{"compound": "FeCo4Al", "space_group": "C2/m", "system": "(101) face", "method": "r²SCAN", "specific surface energy [J/m^2]": 2.38}
{"compound": "Mg3Zr3N", "space_group": "Fd-3m", "system": "(311) face", "method": "r²SCAN+rVV10", "specific surface energy [J/m^2]": 1.52}
{"compound": "Cs3Au2", "space_group": "Pnma", "system": "(301) surface", "method": "r²SCAN", "specific surface energy [J/m^2]": 0.16}
{"compound": "NdMg12", "space_group": "I4/mmm", "system": "(211) face", "method": "r²SCAN", "specific surface energy [J/m^2]": 0.89}
{"compound": "Sc8Ni2Ru", "space_group": "C2/m", "system": "(201) face, no spin", "method": "r²SCAN", "specific surface energy [J/m^2]": 1.32}
{"compound": "Tl7AgTi8W8O40F8", "space_group": "Cm", "system": "(11-1) face", "method": "r²SCAN", "specific surface energy [J/m^2]": 0.59}
{"compound": "Zn8TeSe7", "space_group": "F-43m", "system": "(211) face", "method": "r²SCAN", "remark": "may be polar", "specific surface energy [J/m^2]": 0.69}
{"compound": "BaAg2HgF6", "space_group": "Cmmm", "system": "(110) face", "method": "r²SCAN", "specific surface energy [J/m^2]": 0.25}